DFT results

formula  symmetry  case  functional  magnetization M [μB/atom]  observed
MnCoPd$_{2}$Ni$_{2}$  P2/m  -0.75% uniaxial strain along [010]  r²SCAN  1.30  -
C15 ZrFe$_{2}$  Fd$\bar{3}$m  -1% biaxial strain in the (001) plane  r²SCAN  1.10  unstrained ZrFe2 (cubic Laves, Fd-3m): saturation moment per atom 1.04 μB (polycrystal, 4.2 K, saturation magnetization)
CdCr2Te4  Fd-3m  -  r²SCAN  0.86  -
ZrW$_{2}$CrC$_{4}$  R3m  -  r²SCAN  0.24  -
BaSrTiRuO$_{6}$  F$\bar{4}$3m  +4.5% uniaxial strain along [111]  AM05  0.19  -
MnSe$_{2}$  P$\bar{3}$m1  -  rev-vdW-DF2  0.91  MnSe2 (P-3m1): saturation moment per atom 1.3 μB (monolayer, film, approximate, MBE-grown on GaSe-seeded GaAs)
InMgTiCl$_{6}$  P312  -  HSE  0.11  -
V$_{3}$O$_{4}$Se$_{2}$  P3m1  -  rVV10  0.13  -
NiCo$_{4}$Ge$_{2}$  R$\bar{3}$m  -0.75% biaxial strain in the (0001) plane  HISS  1.04  -
CaCrF$_{6}$  R$\bar{3}$m  on the lattice of SrCrF6  r²SCAN  0.25  -
TiFe3Al2  P4/mmm  -  GGA-PBEsol  0.22  -
TiFePtNi  P4mm  on the lattice of MnFePtNi  r²SCAN  0.69  -